1. Li3PuS3 [R-3]: r2SCAN shifted to the HSE06 gap refractive index at long wavelengths 2.11, electronic permittivity 4.46, refractive index at 589 nm 2.22, birefringence at long wavelengths 0.061, birefringence at 589 nm 0.124, onset of direct absorption at 1 per μm 2.57 eV
2. Nd2SnS5 [Pbam]: r2SCAN shifted to the HSE06 gap refractive index at long wavelengths 2.94, electronic permittivity 8.64, refractive index at 589 nm 3.19, birefringence at long wavelengths 0.013, birefringence at 589 nm 0.208, onset of direct absorption at 1 per μm 0.78 eV
3. Sr2YMnS5 [Cmc21]: r2SCAN shifted to the HSE06 gap refractive index at long wavelengths 2.89, electronic permittivity 8.34, refractive index at 589 nm 2.28, birefringence at long wavelengths 0.414, birefringence at 589 nm 0.557, onset of direct absorption at 1 per μm 0.94 eV
4. C13H11ClO3S [P-1]: r2SCAN+rVV10 shifted to the HSE06 gap refractive index at long wavelengths 1.77, electronic permittivity 3.12, refractive index at 589 nm 1.81, birefringence at long wavelengths 0.278, birefringence at 589 nm 0.307, Abbe number 24
5. Na5AlS4 [P21/m]: r2SCAN shifted to the HSE06 gap refractive index at long wavelengths 1.90, electronic permittivity 3.60, refractive index at 589 nm 1.96, birefringence at long wavelengths 0.007, birefringence at 589 nm 0.009, Abbe number 20
6. SrPbI4 [P2/m]: r2SCAN shifted to the HSE06 gap with spin–orbit coupling refractive index at long wavelengths 2.21, electronic permittivity 4.87, refractive index at 589 nm 2.38, birefringence at long wavelengths 0.067, birefringence at 589 nm 0.105, Abbe number 8.0
7. C20H14MnO10 [P-1]: r2SCAN+rVV10 shifted to the HSE06 gap refractive index at long wavelengths 1.82, electronic permittivity 3.31, refractive index at 589 nm 1.89, birefringence at long wavelengths 0.553, birefringence at 589 nm 0.658, onset of direct absorption at 1 per μm 2.40 eV
8. Ag2ZnP2O7 (silver zinc pyrophosphate) [P42/mnm]: r2SCAN shifted to the HSE06 gap refractive index at long wavelengths 1.71, electronic permittivity 2.92, refractive index at 589 nm 1.73, birefringence at long wavelengths 0.013, birefringence at 589 nm 0.013, Abbe number 58
9. KMnO2 [P21/m]: r2SCAN+U shifted to the HSE06 gap refractive index at long wavelengths 1.86, electronic permittivity 3.46, refractive index at 589 nm 1.91, birefringence at long wavelengths 0.295, birefringence at 589 nm 0.335, Abbe number 25
10. BaCu2P2S6 [P-1]: r2SCAN shifted to the HSE06 gap refractive index at long wavelengths 2.35, electronic permittivity 5.51, refractive index at 589 nm 2.48, birefringence at long wavelengths 0.243, birefringence at 589 nm 0.285, Abbe number 13
11. GdZn3N3 [P63/mmc]: r2SCAN shifted to the HSE06 gap refractive index at long wavelengths 2.61, electronic permittivity 6.79, refractive index at 589 nm 2.81, birefringence at long wavelengths 0.039, birefringence at 589 nm 0.072, onset of direct absorption at 1 per μm 1.83 eV
12. K2Tl2MnCl6 [C2/m]: r2SCAN+U+rVV10 shifted to the HSE06 gap refractive index at long wavelengths 1.79, electronic permittivity 3.21, refractive index at 589 nm 1.83, birefringence at long wavelengths 0.037, birefringence at 589 nm 0.042, Abbe number 26
13. ZrTeS2 [P21/m]: r2SCAN+rVV10 shifted to the HSE06 gap refractive index at long wavelengths 3.63, electronic permittivity 13.2, refractive index at 589 nm 4.85, birefringence at long wavelengths 1.626, birefringence at 589 nm 4.215, onset of direct absorption at 1 per μm 1.06 eV
14. C7H6MnN4O2 [P21/c]: r2SCAN+rVV10 shifted to the HSE06 gap refractive index at long wavelengths 1.92, electronic permittivity 3.70, refractive index at 589 nm 2.00, birefringence at long wavelengths 0.181, birefringence at 589 nm 0.218, Abbe number 16
15. Na2WTe4O12 [C2/c]: r2SCAN shifted to the HSE06 gap refractive index at long wavelengths 2.09, electronic permittivity 4.36, refractive index at 589 nm 2.16, birefringence at long wavelengths 0.094, birefringence at 589 nm 0.111, Abbe number 22
16. Cs2Pb3F8 [C2/m]: r2SCAN shifted to the HSE06 gap refractive index at long wavelengths 1.59, electronic permittivity 2.54, refractive index at 589 nm 1.62, birefringence at long wavelengths 0.030, birefringence at 589 nm 0.032, Abbe number 36
17. MnAl2Te4 [Fd-3m]: r2SCAN+rVV10 shifted to the HSE06 gap refractive index at long wavelengths 3.03, electronic permittivity 9.16, refractive index at 589 nm 3.48, onset of direct absorption at 1 per μm 1.74 eV, calculated onset above band gap 0.86 eV, onset of direct absorption at 10 per μm 2.62 eV
18. Rb4ClF3 [Cmmm]: r2SCAN+rVV10 shifted to the HSE06 gap refractive index at long wavelengths 1.48, electronic permittivity 2.20, refractive index at 589 nm 1.50, birefringence at long wavelengths 0.005, birefringence at 589 nm 0.005, Abbe number 70
19. LiIrPbH6 [F-43m]: r2SCAN shifted to the HSE06 gap refractive index at long wavelengths 2.32, electronic permittivity 5.39, refractive index at 589 nm 2.43, Abbe number 16, onset of direct absorption at 1 per μm 2.86 eV, calculated onset above band gap 0.06 eV
20. PbPdIO6 [C2]: r2SCAN shifted to the HSE06 gap refractive index at long wavelengths 2.32, electronic permittivity 5.38, refractive index at 589 nm 2.71, birefringence at long wavelengths 0.199, birefringence at 589 nm 0.458, onset of direct absorption at 1 per μm 2.17 eV
21. Ba2UNpO6 [P-1]: r2SCAN+U shifted to the HSE06 gap refractive index at long wavelengths 2.08, electronic permittivity 4.35, refractive index at 589 nm 2.20, birefringence at long wavelengths 0.034, birefringence at 589 nm 0.061, onset of direct absorption at 1 per μm 2.36 eV
22. MnAlGeO5 [Pnnm]: r2SCAN+U shifted to the HSE06 gap refractive index at long wavelengths 1.78, electronic permittivity 3.17, refractive index at 589 nm 1.82, birefringence at long wavelengths 0.125, birefringence at 589 nm 0.136, Abbe number 28
23. BiAuTe2 [R-3m]: r2SCAN+rVV10 shifted to the HSE06 gap refractive index at long wavelengths 3.54, electronic permittivity 12.5, refractive index at 589 nm 4.92, birefringence at long wavelengths 0.233, birefringence at 589 nm 0.164, onset of direct absorption at 1 per μm 1.70 eV
24. CdGaAlTeS3 [P1]: r2SCAN+rVV10 shifted to the HSE06 gap refractive index at long wavelengths 2.40, electronic permittivity 5.77, refractive index at 589 nm 2.54, birefringence at long wavelengths 0.053, birefringence at 589 nm 0.063, Abbe number 13
25. KLi2SbI6 [R-3]: r2SCAN shifted to the HSE06 gap with spin–orbit coupling refractive index at long wavelengths 2.21, electronic permittivity 4.87, refractive index at 589 nm 2.42, birefringence at long wavelengths 0.086, birefringence at 589 nm 0.132, Abbe number 5.9
26. GaSnO(BO3) [Pnma]: r2SCAN shifted to the HSE06 gap refractive index at long wavelengths 2.00, electronic permittivity 4.01, refractive index at 589 nm 2.07, birefringence at long wavelengths 0.134, birefringence at 589 nm 0.168, Abbe number 21
27. Zn3BeSe4 [I-42m]: r2SCAN shifted to the HSE06 gap refractive index at long wavelengths 2.44, electronic permittivity 5.94, refractive index at 589 nm 2.57, birefringence at long wavelengths 0.008, birefringence at 589 nm 0.011, Abbe number 15
28. Li8TaO6 [P-1]: r2SCAN shifted to the HSE06 gap refractive index at long wavelengths 1.84, electronic permittivity 3.38, refractive index at 589 nm 2.00, birefringence at long wavelengths 0.045, birefringence at 589 nm 0.194, onset of direct absorption at 1 per μm 1.99 eV
29. CaGeN2 [Pna21]: r2SCAN shifted to the HSE06 gap refractive index at long wavelengths 2.18, electronic permittivity 4.77, refractive index at 589 nm 2.25, birefringence at long wavelengths 0.063, birefringence at 589 nm 0.064, Abbe number 26
30. AuIn5Te8 [C2]: r2SCAN+rVV10 shifted to the HSE06 gap refractive index at long wavelengths 3.17, electronic permittivity 10.1, refractive index at 589 nm 3.65, birefringence at long wavelengths 0.080, birefringence at 589 nm 0.378, onset of direct absorption at 1 per μm 1.29 eV
31. Rb2BiHBr6 [Cm]: r2SCAN+rVV10 shifted to the HSE06 gap refractive index at long wavelengths 1.97, electronic permittivity 3.88, refractive index at 589 nm 2.05, birefringence at long wavelengths 0.161, birefringence at 589 nm 0.192, Abbe number 16
32. C14H18MgO6 [P21/c]: r2SCAN+rVV10 shifted to the HSE06 gap refractive index at long wavelengths 1.71, electronic permittivity 2.93, refractive index at 589 nm 1.76, birefringence at long wavelengths 0.223, birefringence at 589 nm 0.269, Abbe number 21